Simulation summary

[r2SCAN+rVV10] polar o-Hf₀.₅Zr₀.₅O₂ co-doped on the cation sublattice with Ba (6.25%) and Nb (12.5%), stress-free, one quasi-random Hf13Zr13Nb4Ba2O64 cell: mean Nb charge state from Bader partitioning, positive for electron loss = 2.87 e, mean Hf charge state from Bader partitioning, positive for electron loss = 2.72 e, mean Zr charge state from Bader partitioning, positive for electron loss = 2.68 e, mean Ba charge state from Bader partitioning, positive for electron loss = 1.53 e, mean O charge state from Bader partitioning, positive for electron loss = -1.33 e